Simulation summary

DFT (r2SCAN) predicts that MgPdSn intermetallic (Pnma) has a width of the hyperbolic energy window of 0.00 eV, a CIE 1976 a,b chroma of 0.0, a L* of 80, a CIE a* of 0.00, a b* of 0.0 and a lowest plasma energy ħω_p over all polarisations of 2.84 eV. DFT (r2SCAN) gives delta-InNi (Pm-3m) a width of the hyperbolic energy window of 0.00 eV, a CIE 1976 a,b chroma of 16, a L* of 74, a CIE a* of -7, a b* of 15 and a lowest plasma energy ħω_p over all polarisations of 6.98 eV. DFT (r2SCAN) gives La2Sc2O (P4/mmm) a width of the hyperbolic energy window of 0.00 eV, a CIE 1976 a,b chroma of 4, a L* of 79, a CIE a* of 4, a b* of 1 and a lowest plasma energy ħω_p over all polarisations of 3.48 eV. DFT (r2SCAN) gives titanium tantalum carbide (TiTa5C6) (C2/m) a width of the hyperbolic energy window of 0.00 eV, a CIE 1976 a,b chroma of 19, a L* of 72, a CIE a* of 9, a b* of 17 and a lowest plasma energy ħω_p over all polarisations of 6.99 eV. r²SCAN+rVV10 predicts that NaThS2 (R-3m) has a width of the hyperbolic energy window of 0.06 eV, a CIE 1976 a,b chroma of 22, a L* of 42, a CIE a* of 8, a b* of -20 and a lowest plasma energy ħω_p over all polarisations of 1.99 eV. DFT (r2SCAN) predicts that Hg2In3 intermetallic (I-43d) has a width of the hyperbolic energy window of 0.00 eV, a CIE 1976 a,b chroma of 1, a L* of 93, a CIE a* of 0.00, a b* of 1 and a lowest plasma energy ħω_p over all polarisations of 3.60 eV. DFT (r2SCAN) predicts that manganese iron germanide (Mn3Fe2Ge3) (P6_3/mcm) has a width of the hyperbolic energy window of 0.00 eV, a CIE 1976 a,b chroma of 3, a L* of 77, a CIE a* of 1, a b* of 3 and a lowest plasma energy ħω_p over all polarisations of 2.88 eV. DFT (r2SCAN) gives SrMg3Cd2 intermetallic (P6/mmm) a width of the hyperbolic energy window of 0.00 eV, a CIE 1976 a,b chroma of 2, a L* of 87, a CIE a* of 0.00, a b* of 2 and a lowest plasma energy ħω_p over all polarisations of 4.99 eV. DFT (r2SCAN) gives Ba10Au5Al (Fmm2) a width of the hyperbolic energy window of 0.00 eV, a CIE 1976 a,b chroma of 14, a L* of 80, a CIE a* of 1, a b* of 14 and a lowest plasma energy ħω_p over all polarisations of 1.42 eV. DFT (r2SCAN) predicts that As2Se (C2/m) has a width of the hyperbolic energy window of 0.00 eV, a CIE 1976 a,b chroma of 2, a L* of 81, a CIE a* of -1, a b* of -2 and a solar absorptance of a flat surface of 44 %. DFT (r2SCAN) gives BaPd (Cmcm) a width of the hyperbolic energy window of 0.00 eV, a CIE 1976 a,b chroma of 4, a L* of 71, a CIE a* of 0.00, a b* of 4 and a lowest plasma energy ħω_p over all polarisations of 1.42 eV. DFT (r2SCAN) predicts that Na5Cd12In12 intermetallic (P-6m2) has a width of the hyperbolic energy window of 0.00 eV, a CIE 1976 a,b chroma of 1, a L* of 89, a CIE a* of -1, a b* of -1 and a lowest plasma energy ħω_p over all polarisations of 4.98 eV. DFT (r2SCAN) gives Mg6NiPd5 intermetallic (P-3m1) a width of the hyperbolic energy window of 0.00 eV, a CIE 1976 a,b chroma of 11, a L* of 84, a CIE a* of 0.00, a b* of 11 and a lowest plasma energy ħω_p over all polarisations of 6.82 eV. r²SCAN+rVV10 gives Cu3Se4 (P-3m1) a width of the hyperbolic energy window of 0.00 eV, a CIE 1976 a,b chroma of 13, a L* of 72, a CIE a* of -2, a b* of 13 and a lowest plasma energy ħω_p over all polarisations of 3.45 eV. DFT (r2SCAN) gives Sn4Sb2Te (R-3m) a width of the hyperbolic energy window of 0.00 eV, a CIE 1976 a,b chroma of 1, a L* of 92, a CIE a* of 0.00, a b* of -1 and a lowest plasma energy ħω_p over all polarisations of 3.29 eV. DFT (r2SCAN) gives CaAl3 intermetallic (Pm-3m) a width of the hyperbolic energy window of 0.00 eV, a CIE 1976 a,b chroma of 3, a L* of 91, a CIE a* of -3, a b* of -1 and a lowest plasma energy ħω_p over all polarisations of 6.19 eV. DFT (r2SCAN) predicts that BaCd2Zn4 intermetallic (I4/mmm) has a width of the hyperbolic energy window of 0.00 eV, a CIE 1976 a,b chroma of 0.0, a L* of 87, a CIE a* of 0.00, a b* of 0.0 and a lowest plasma energy ħω_p over all polarisations of 4.51 eV. DFT (r2SCAN) gives LaMgPt intermetallic (P-62m) a width of the hyperbolic energy window of 0.00 eV, a CIE 1976 a,b chroma of 18, a L* of 81, a CIE a* of -4, a b* of 17 and a lowest plasma energy ħω_p over all polarisations of 2.88 eV. DFT (r2SCAN) predicts that scandium silicide (Sc4Si3) (I-43d) has a width of the hyperbolic energy window of 0.00 eV, a CIE 1976 a,b chroma of 4, a L* of 75, a CIE a* of -1, a b* of 4 and a solar absorptance of a flat surface of 47 %. DFT (r2SCAN) gives Zr2CN (R-3m) a width of the hyperbolic energy window of 0.00 eV, a CIE 1976 a,b chroma of 24, a L* of 53, a CIE a* of 24, a b* of -3 and a lowest plasma energy ħω_p over all polarisations of 6.38 eV. DFT (r2SCAN) gives Rb3AgAu3 intermetallic (Cmcm) a width of the hyperbolic energy window of 0.00 eV, a CIE 1976 a,b chroma of 5, a L* of 69, a CIE a* of -4, a b* of -3 and a lowest plasma energy ħω_p over all polarisations of 1.99 eV. r²SCAN+rVV10 predicts that Bi4Sn4MgY4Li3 (Amm2) has a width of the hyperbolic energy window of 0.00 eV, a CIE 1976 a,b chroma of 6, a L* of 79, a CIE a* of 0.00, a b* of 6 and a lowest plasma energy ħω_p over all polarisations of 1.24 eV. DFT (r2SCAN) gives Sc4Zr2SiS5 (C2/m) a width of the hyperbolic energy window of 0.00 eV, a CIE 1976 a,b chroma of 13, a L* of 66, a CIE a* of 13, a b* of 1 and a lowest plasma energy ħω_p over all polarisations of 2.26 eV. DFT (r2SCAN) gives calcium yttrium silicide (CaYSi4) (I-4m2) a width of the hyperbolic energy window of 0.00 eV, a CIE 1976 a,b chroma of 5, a L* of 78, a CIE a* of 1, a b* of 5 and a lowest plasma energy ħω_p over all polarisations of 3.05 eV. r²SCAN+rVV10 gives barium bismuth tin oxide (Ba4Bi3SnO12) (R-3) a width of the hyperbolic energy window of 0.00 eV, a CIE 1976 a,b chroma of 14, a L* of 36, a CIE a* of 9, a b* of -10 and a lowest plasma energy ħω_p over all polarisations of 2.27 eV. r²SCAN+rVV10 predicts that zirconium nitride (ZrN) (P6_3/mmc) has a width of the hyperbolic energy window of 0.27 eV, a CIE 1976 a,b chroma of 10, a L* of 64, a CIE a* of 9, a b* of 4 and a lowest plasma energy ħω_p over all polarisations of 3.51 eV. DFT (r2SCAN) predicts that LuPtSn intermetallic (F-43m) has a width of the hyperbolic energy window of 0.00 eV, a CIE 1976 a,b chroma of 12, a L* of 65, a CIE a* of -10, a b* of -7 and a lowest plasma energy ħω_p over all polarisations of 4.45 eV. DFT (r2SCAN) gives nickel gallium germanide (Ni2Ga3Ge) (Pnma) a width of the hyperbolic energy window of 0.00 eV, a CIE 1976 a,b chroma of 12, a L* of 73, a CIE a* of 6, a b* of -10 and a lowest plasma energy ħω_p over all polarisations of 6.60 eV. DFT (r2SCAN) predicts that Mg5Ga3 intermetallic (I4/mcm) has a width of the hyperbolic energy window of 0.00 eV, a CIE 1976 a,b chroma of 2, a L* of 92, a CIE a* of 0.00, a b* of 2 and a lowest plasma energy ħω_p over all polarisations of 5.23 eV. r²SCAN+rVV10 gives La2Sr3Ge2S4 (R-3m) a width of the hyperbolic energy window of 0.24 eV, a CIE 1976 a,b chroma of 15, a L* of 59, a CIE a* of 6, a b* of 14 and a lowest plasma energy ħω_p over all polarisations of 0.08 eV. DFT (r2SCAN) predicts that full-Heusler AlTiRu2 has a width of the hyperbolic energy window of 0.00 eV, a CIE 1976 a,b chroma of 2, a L* of 76, a CIE a* of -1, a b* of -2 and a lowest plasma energy ħω_p over all polarisations of 4.84 eV. DFT (r2SCAN) predicts that PtCu3Ga4Al4 intermetallic (P-43m) has a width of the hyperbolic energy window of 0.00 eV, a CIE 1976 a,b chroma of 17, a L* of 74, a CIE a* of 16, a b* of -6 and a lowest plasma energy ħω_p over all polarisations of 7.31 eV.